G0W0 with the Wannier-Mott model (from r²SCAN) predicts that KLiSn2Te3 in P63mc, no. 186 (remark: with the binding by the Wannier-Mott model) has a calculated optical energy gap from BSE on top of G0W0 of 1.62 eV and a lowest direct exciton energy (G0W0+BSE) of 1.65 eV.
r²SCAN gives B22P3SeS3 in P-3m1, no. 164 a mass per unit volume of 2.72 g cm⁻³, an energy above the convex hull of competing phases of 11 meV/atom and an E_coh of 5.78 eV per atom.
r²SCAN gives CoFe2TeSe2 in Pmmn, no. 59 a G of 13 GPa and an elastic modulus of 31 GPa.
r²SCAN gives B2O3 in P3121, no. 152 an E_form of -2.50 eV per atom. When B2O3 (phase not stated) is measured, the formation enthalpy is -306.1 kcal/mol (298 K).